DFT results

Crystal & Case & Theory & Remark & Shortest bond length Si-Co [Å] & Longest bond length Si-Co [Å] & Shortest bond length Si-Si [Å] & Longest bond length Si-Si [Å] & Bond length Si-Si (to the adsorbate) [Å] \\
\hline
bare CoSi$_{2}$(111) slab whose topmost trilayer is Si–Co–Si & surface Si atom (bonded to 3 Co and 2 Si, and to Si of the adsorbate; level with the adsorbate-free surface's top heavy atom) beside reacted SiBr4 (split into Br2Si (on Co and Si) and 2 × Br (on Co and Si)), areal coverage of 0.91 per square nanometer & r2SCAN+rVV10 & other products may be lower & 2.23 & 2.38 & 2.56 & 2.61 & 2.37 \\